transition-state theory on r²SCAN+rVV10 gives the reaction N-H* + SiMe3(NMe2) → N-SiMe3* + HNMe2 (SiMe3(NMe2) = (dimethylamino)trimethylsilane) on amorphous Si3N4 with 4.3 F and 4.3 NH per nm² (1.16 nm² cell, gas at 10 Pa) (remark: this method missed its lab check on sticking probabilities; its edge-sharing tetrahedra may be unusually reactive; one patch of a glass that a learned potential made; the slab has a lower form) an Arrhenius activation energy E_a with the adsorbed state as initial state, T = 250 °C of 1.20 eV, a log10 of the first-order pre-exponential factor for reaction of the adsorbed species in s⁻¹ at 250 °C of 11.7, a log10 of the forward rate constant from the adsorbed state (s⁻¹) at 250 °C of 0.2, a decadic logarithm of the reverse reaction rate constant, k in s⁻¹, at 250 °C of -2.7 and a log10 of the reaction probability per impingement at T = 250 °C of -11.6. HSE06 on r²SCAN geometries predicts that an In atom (bonded to 4 O; to 5 O without the defect; 2.37 Å from the defect) at an O vacancy holding one H (charge +1; as H on metal; the missing O was bonded to 2 In and 1 Ga; nearest metals Ga at 1.7 Å, In at 2.0 Å, In at 2.4 Å, Ga at 3.3 Å and Zn at 3.8 Å) in amorphous InGaZnO4 with a low mass density of 4.75 g cm⁻³ (remark: such values missed their lab check, which had only other elements; a learned potential made the glass) has a ¹¹⁵In NQCC (C_Q) of -436 MHz. DFT (r2SCAN) gives H at an interstitial site in amorphous In-Zn oxide (In:Zn = 1:5 at. ratio) (-1 charge state, OH with O bonded to Zn×2 (1.98/2.06 Å) and In (2.27 Å), d(H···O) = 2.23 Å to the next O) (remark: a learned potential made the glass; this method's wavenumbers just missed their lab check) a harmonic O–H bond-stretching wavenumber of 3604 cm^-1, an O-H bond length of 0.972 angstrom and a net Bader charge of H of 0.56 e. transition-state theory on r²SCAN+rVV10 predicts that the reaction Hf(NMe2)4 → C8H23HfN4* + H* (by C-H scission; Hf(NMe2)4 = tetrakis(dimethylamido)hafnium) at a full inhibitor layer of 1-hexyne (bound by BuCCH → C6H9* + ½ H2; 6.3 per nm²), less one molecule per cell, on bare (0001) face of ruthenium (1.57 nm² supercell, gas pressure 10 Pa) (remark: not checked against measurements; from a constrained structure, not a true saddle; the final products' energy is unknown; with estimated vibrations) has a log10(net TOF / s⁻¹) at 150 °C, without competing reactions of -43.2, a log10(net TOF / s⁻¹) at 250 °C, without competing reactions of -36.2 and a log10(net TOF / s⁻¹) at 350 °C, without competing reactions of -31.4. r²SCAN-D4//ωB97X-D3(BJ) predicts that the gas-phase dissociative ionization e⁻ + InCl2(OMe) → InCl(OMe)⁺ + Cl + 2 e⁻ (remark: not checked against measurements) has a thermochemical threshold at 0 K of 11.49 eV. transition-state theory on rev-vdW-DF2//r²SCAN+rVV10 gives the reaction TaCl5 → TaCl4* + Cl* on bare (111) face of copper (0.88 nm² supercell, gas pressure 10 Pa) (remark: this method missed its lab check on sticking probabilities) an Arrhenius activation energy E_a with the adsorbed state as initial state, T = 250 °C of 0.23 eV, a log10 of the forward rate constant from the adsorbed state (s⁻¹) at 250 °C of 10.2, a decadic logarithm of the reverse reaction rate constant, k in s⁻¹, at 250 °C of 7.2 and a log10(r_fwd / s⁻¹) per site at 250 °C, reverse reaction neglected of 4.1. DFT (r2SCAN) gives Au on Hf's site in HfZrO4 (Pc) (polar orthorhombic phase, Hf and Zr in alternate (001) planes, charge -1, atom: Hf with 8 O at 2.03 to 2.48 Å, 4.8 Å from the defect) a net Bader charge on Hf in the ground state of 2.66 e and a Bader charge difference Δq of Hf (defective minus pristine crystal) of 0.00 e. RPBE ΔSCF on r²SCAN+rVV10 geometries gives a surface Ru atom (bonded to 6 Al and 4 Ru, and to Cl of the adsorbate; 0.1 Å above the adsorbate-free surface's top heavy atom; one of 2 alike) beside intact adsorbed BCl3 on bare RuAl(110) (coverage 1.00 per nm²) (remark: its lab check passed, but had no case like this; at best metastable, as a reacted form is lower) a binding energy offset of the ruthenium 3d5/2 photoemission peak from the substrate's own peak of 0.00 eV.